Within DFT-r2SCAN, Ba1 In1 Nd1 O4 (P21/c, monoclinic) is found to have an elastic modulus c11 of 194 GPa, an elastic modulus c12 of 76.4 GPa, an elastic modulus c13 of 84.1 GPa, an elastic modulus c22 of 206 GPa, an elastic modulus c23 of 58.8 GPa and an elastic modulus c33 of 170 GPa.